Calculated properties

monoclinic Na₂Sb₂Se₃Te (space group Pm, No. 6)
functional: PBE0@PBE
computed energy gap: 1.78 eV

cotunnite-type BaH₂, (001) slab, film 7.8 angstroms in thickness
functional: PBEsol
E_vac − E_CBM: 1.16 eV

NiAs2, (111) film, about 10 Å thick
functional: PBE
unit-cell edge length a: 4.148 Å
average nearest-neighbor distance ⟨dNN⟩: 2.511 Å
out-of-plane distance between the outermost atoms: 8.254 Å

monoclinic Ga₄O₈Sn (space group C2/m, No. 12)
functional: PBEsol
Voigt–Reuss–Hill shear modulus: 67.32 GPa
Young's modulus (Voigt–Reuss–Hill average): 176.2 GPa
νH: 0.309